First-principles data

| Compound | Symmetry | System | Method | Remark | Result |
|---|---|---|---|---|---|
| alpha-Al2O3 | R-3c | O self-interstitial next to an O self-interstitial, charge -1, spin 1/2, about C1 symmetry, nucleus: Al with 6 O at 1.84 to 2.04 Å, 1.85 Å from the atom with the most spin | DFT-HSE06 | this charge is never the stable one | ²⁷Al nuclear quadrupole coupling constant (NQCC) -5.58 MHz; quadrupolar asymmetry parameter ηQ 0.45; ∫(ρ↑ − ρ↓) dV over the atom's Voronoi cell -0.008 electrons; s contribution to the site's PAW-sphere spin magnetisation -0.003 electrons; Np↑ − Np↓ in the atom's PAW sphere -0.004 electrons; d-projected spin magnetization within the atom's PAW sphere -0.001 electrons |
| hydroxylated monoclinic HfO2(-111), with 2.3 terminal OH and 2.3 bridging OH per nm² | - | reaction O-H* + AlMe2(OiPr) → O-AlMe(OiPr)* + CH4 (first ligand exchange), 1.31 nm² cell | rev-vdW-DF2//r²SCAN+rVV10 | r2SCAN+rVV10 missed its lab check on barriers | E_act (adsorbed reactants → TS) 0.60 eV; ΔE‡ relative to separated reactants -2.22 eV; reverse barrier height measured from the adsorbed product state 1.87 eV |
| clean ruthenium (0001) surface | - | ordered monolayer of the carboxylic acid C13H10O2 (R-COOH → RCOO* + ½ H2, R = biphenyl-4-yl), 4.54 molecules per nm², 2 per cell | optB88-vdW on rev-vdW-DF2 geometries | this kind of calculation missed its lab check; such changes were mostly too negative; noisy by about 0.05 eV | work function change upon coating -1.96 eV |
| InGaZnO4 | P2/m | substitutional Ag on the Ga site, with its cations ordered, net spin 1 μB at charge -1 and 0 μB at charge -2 | DD-r²SCAN | - | generalized coordinate change ΔQ, charge states -1/-2 3.33 amu^½ Å; maximum ionic displacement between the -1 and -2 charge states 0.33 Å |
| Cu | Fm-3m | brittle cleavage along a (111) sheet of Ir solutes occupying Cu lattice sites, 4.52 Ir per nm² or 1 per 4 primitive cells of the plane, neutral cell, cut between atomic planes 2.06 Å apart, with Ir on the relaxed surface after cleaving | DFT-r2SCAN | - | workfunction (of the face with Ir) 5.09 eV |
| SiOCH model surface of methylated a-SiO2 (2.8 Si-CH3/nm², 1.4 OH/nm²) | - | reaction O-H* + SiH3Me → O-SiH2Me* + H2 (SiH3Me = methylsilane), 1.45 nm² cell, gas at 10 Pa | transition-state theory on rev-vdW-DF2//r²SCAN+rVV10 | this method missed its lab check on sticking probabilities; one patch of a glass that a learned potential made; the slab may have a lower form | kB T² d ln k/dT for the reaction from the adsorbed state at 250 °C 1.52 eV; log10[k(250 °C)/s⁻¹] for the adsorbed precursor state reacting -3.4; lg(k_rev/s⁻¹), T = 250 °C -12.7; log10 of the reactive uptake coefficient at 250 °C -15.4 |
| wurtzite AlN with Zn on 12.5% of the cation sites and Ti on 12.5% of the cation sites | - | stress-free, one quasi-random Al36Zn6Ti6N48 cell, single domain | r²SCAN+rVV10 | this method missed its lab check | piezoelectric strain coefficient d33 8.3 pm/V; piezoelectric strain coefficient d31 -3.2 pm/V; piezoelectric strain coefficient d15 -2.4 pm/V; d33,f (clamped film, along c) 5.77 pm/V |
| non-crystalline In–Ga–Zn oxide with [In]:[Ga]:[Zn] = 2:1:2 | - | Zn atom (bonded to 5 O; 3.38 Å from the defect) at interstitial H (charge +1; as a hydroxyl; nearest metals Ga at 2.3 Å, Zn at 2.4 Å, Ga at 2.5 Å, Ga at 2.9 Å and In at 3.3 Å) | DFT-r2SCAN | not checked against measurements; a learned potential made the glass; includes a lasting rearrangement of the glass; without the cell's charged background, about 0.2 eV higher per unit of positive charge; with the core hole its sign may differ | initial-state chemical shift of the Zn 1s binding energy from its mean in the defect-free film -0.17 eV; initial-state Zn 1s core-level binding energy shift relative to the same atom in the defect-free structure -0.04 eV |
| otherwise H-terminated Si(001)-(2×1) | - | reaction SiH3CH3(g) → SiH3* + CH3* (dissociative adsorption) at neighbouring atoms of two dimers in one row (bare Si and bare Si), 2.36 nm² cell | transition-state theory on RPBE//r²SCAN+rVV10 | r2SCAN+rVV10 missed its lab check on barriers | log rate (base 10, s⁻¹ per free site) with the gas at 1 Torr as the initial state, at 400 °C -7.3; log rate (base 10, s⁻¹ per free site) with the gas at 1 Torr as the initial state, at 600 °C -5.2; log rate (base 10, s⁻¹ per free site) with the gas at 1 Torr as the initial state, at 800 °C -3.8; log rate (base 10, s⁻¹ per free site) with the gas at 1 Torr as the initial state, at 1000 °C -2.9 |
| free pair of neutral titanium and tin atoms | - | lowest electronic state found | scalar-relativistic r²SCAN | - | highest occupied one-electron energy level at an internuclear separation of 0.25 Å -2.69 eV; highest occupied one-electron energy level at an internuclear separation of 0.3 Å -4.83 eV; highest occupied one-electron energy level at an internuclear separation of 0.35 Å -4.54 eV; highest occupied one-electron energy level at an internuclear separation of 0.4 Å -4.68 eV; highest occupied one-electron energy level at an internuclear separation of 0.45 Å -4.56 eV; highest occupied one-electron energy level at an internuclear separation of 0.5 Å -3.90 eV |
| wurtzite-phase ZnO(0001) ALD starting surface with 5.6 bridging hydroxyls (OH) per nm² | - | reaction O-H* + Zr(NMe2)4 → O-Zr(NMe2)3* + HNMe2 (first ligand exchange), 1.08 nm² cell | RPBE//r²SCAN+rVV10 | not checked against measurements; other bonds change too; the polar slab has an unscreened field | energy of the separated products relative to the separated reactants -0.91 eV; E(adsorbed products) − E(separated reactants), before desorption -0.79 eV; energy cost of desorbing the gaseous product from the surface -0.12 eV |
| surface reaction CH3CH(CH2)NCHCNCCH2(a) → CH3CH(CH2)NCHCNC(a) + CH2(a) over Ni-terminated Ni2Si(100) (δ phase, axes b < a < c) | - | - | r²SCAN+rVV10//rev-vdW-DF2 | not checked against measurements | ΔE_rxn (species adsorbed separately) 0.43 eV |
| gaseous SnMe3(OiPr)⁺ | - | doublet, cation of: isopropoxotrimethyltin | ωB97X-D3(BJ) | - | Hirshfeld charge of the tin atom 0.66 e; Hirshfeld charge per methyl ligand -0.01 e; net Hirshfeld charge on the OiPr ligand 0.37 e; spin population (Hirshfeld) of the tin atom 0.01; Hirshfeld Nα − Nβ for each methyl ligand 0.01; Hirshfeld ρ_spin(OiPr) 0.96 |
| cubic ZnS | - | sulfur divacancy, in its lowest form at each charge | DFT-HSE06 | not checked against measurements | trap level Et − Ev (0/2−) 2.93 eV; rate of change with pressure of ET − EV for the (0/-2) level -34 meV/GPa; pressure coefficient of the energy separation from the (0/-2) level up to the CBM 97 meV/GPa |
| HfAl | Cmcm | exchange of a host Hf atom with a neighboring Hf vacancy, 4.27 Å jump with fractional vector 0, 0, 1 | LAK + a wind-force scattering model | the same calculation in r2SCAN missed its lab check; another atom leaves its site on the way; its sign is often wrong in transition metals | electromigration wind-force coefficient K, Z*_wind × ρ, with j parallel to the jump vector (negative = force in the direction of electron flow) -404 uOhm cm |
| Al | Fm-3m | isolated 1.2 nm thick (100) slab, 6 atomic layers | RPBE on rescaled r²SCAN geometries | - | density of states at the Fermi level 0.425 states/(eV atom) |
| non-crystalline In–Ga–Zn oxide with [In]:[Ga]:[Zn] = 3:2:1 | - | In atom (neighbours O at 2.06, 2.08, 2.12, 2.54 and 2.54 Å; H at 1.74 Å; nearest metal Zn at 3.03 Å; 1.74 Å from the defect) at interstitial H (charge -1; as H on metal; nearest metals In at 1.7 Å, In at 2.0 Å, Ga at 2.6 Å, Ga at 2.7 Å and Ga at 3.5 Å) | LAK ΔSCF on r²SCAN geometries | not checked against measurements; a learned potential made the glass; usually not the lowest form at this charge; without the cell's charged background, about 0.2 eV higher per unit of positive charge | In 3d core-level binding energy shift relative to the In average in the defect-free film -0.47 eV |
| thermal ALD of Mo on Mo(110) from MoH2Cp2, then O3 | - | doses: 10 Pa for 2 s then 100 Pa for 10 s, with 5 s purges | a mean-field microkinetic model on rev-vdW-DF2 (worse than guessing on published processes) | this model missed its lab check; the model has no sink for the precursor's carbon, so any that stays limits growth; saturation is unsure, as dense layers rebuild the surface; no growth of Mo, with solid MoO2 favoured; that may be false, as this functional puts deposition too far uphill | net Mo loading per cycle at T = 100 °C 0.00 atoms/nm² |
| Ir(111) surface with a 1/4 ML (2×2) oxygen overlayer in fcc hollow sites | - | C atom (in C6H5CoO; bonded to O and Co, and to 3 Ir of the surface) of reacted CoCp(CO)2 (split into C6H5CoO (on Ir) and CO (on Ir)), coverage 0.98 per nm² | PBEsol ΔSCF on r²SCAN+rVV10 geometries | its lab check passed, but had no case like this; other products may be lower | binding energy Eb of the carbon 1s level with respect to the Fermi energy after calibration to one experimental line 285.79 eV |
| the reaction NH2N* → NHN* + H* on W(110) | - | - | harmonic transition-state theory on RPBE//rev-vdW-DF2 | - | base-10 logarithm of the forward reaction rate constant in s⁻¹ at 200 °C 3.2; base-10 logarithm of the forward reaction rate constant in s⁻¹ at 300 °C 5.0; base-10 logarithm of the forward reaction rate constant in s⁻¹ at 400 °C 6.3; 300 °C reverse rate constant per site at unit coverages, log10(k/s⁻¹) -1.4 |
| fully strained (unrelaxed in-plane) epitaxial Pb layer on Mo(100) | - | - | rev-vdW-DF2 | the same calculation in r2SCAN+rVV10 missed its lab check on wetting; the program warned about an electronic state | per-atom atomization energy of the first adsorbed monolayer, to free atoms and the bare substrate 4.24 eV |
| gas-phase reaction e + TaO2Br → TaOBr + O⁺ + 2e | - | - | r²SCAN-D4//ωB97X-D3(BJ) | not checked against measurements; a ground state's spin is unsure | thermodynamic energy threshold E_thr at 0 K 20.74 eV |
| otherwise pristine Si(001)-2×1 surface except for one Ge atom located just underneath the site | - | reaction SiH2Cl* → SiH2* + Cl* (decomposition of an adsorbed fragment; the group's Cl moves to a surface Si atom that is three or more bonds from its site, and its Si atom bonds to a surface Si atom that is two bonds from its site) at the two atoms of one dimer (Si-SiH2Cl and Si-Cl), 2.36 nm² cell | r²SCAN+rVV10 | not checked against measurements | reaction energy for forming the product at the most favourable site found -0.90 eV |
| the aqueous conversion of [WO2(C2H4O2)2(OH)2] (distorted octahedral, singlet, ligand bound by 2 carboxyl O, protonated at carboxyl O ×2) to [WO2(C2H3O2)(C2H4O2)(OH)] (octahedral, singlet, ligand bound by 3 carboxyl O, protonated at carboxyl O) | - | balanced by liquid water; ligand, in any protonation state: acetate | PBE0-D3(BJ)/SMD//B3LYP-D4 with no outer waters | not checked against measurements | ΔG° at 25 °C 7.8 kJ/mol |
| gaseous In(NCO)2 | - | name: bis(isocyanato)indium | binary-encounter-Bethe (BEB) theory on Hartree-Fock orbitals with an ωB97M-V threshold | not checked against measurements | total EI cross section (10 eV) 0.0756 Å²; total EI cross section (12 eV) 0.257 Å²; total EI cross section (15 eV) 1.19 Å²; total EI cross section (20 eV) 3.00 Å²; total EI cross section (30 eV) 6.42 Å²; total EI cross section (50 eV) 9.97 Å² |
| beta-Si3N4 | P63/m | Au at an interstitial site, charge -2, spin 1/2, about Cs symmetry, nucleus: Si with 4 N at 1.78 to 1.89 Å and 1 Si at 2.47 Å, with the most spin, mean of 2 alike | PBEsol on HSE06 geometries | this charge is never the stable one | ∫(ρ↑ − ρ↓) dV over the atom's Voronoi cell 0.212 electrons |
| adsorbed atomic F on Si-terminated Mo5Si3(110) | - | - | rev-vdW-DF2 | - | change in zero-point energy upon adsorption 0.05 eV; Bader net charge Q_ads -0.87 e; ΔWF on adsorption, 1.01 nm² per adsorbate 0.27 eV; highest adsorbate normal-mode frequency (harmonic approximation) 599 1/cm |
| 4H-SiC | P63mc | substitutional F on the C site next to a Si vacancy defect, in its lowest form at each charge | DFT-r2SCAN | not checked against measurements | defect relaxation volume in charge state +1 at EF = E_VBM 3.2 Å^3; ΔV_rel (q = +1, EF = EC) 3.5 Å^3; ∂E^f/∂ε_biax, (001) plane, tensile ε > 0, q = +1, EF = VBM -97 meV/%; lowest slope of formation energy vs. tensile strain among defect orientations, uniaxial stress along [100], charge +1, Fermi level at the valence band maximum -56 meV/%; upper limit over orientations of the formation energy vs. tensile strain slope, uniaxial stress along [100], charge +1, Fermi energy at the valence band edge -5 meV/% |